DFT results

Compound	Symmetry	Functional	Remark	DOS near EF (about ±0.4 eV) [states/eV per atom]	Degree of spin polarisation around EF [%]	Maximum local spin moment [Bohr magnetons]
Cr₂Cu₃Ge	P6₃/mmc	WC	not the ground state	0.771	29.15	3.081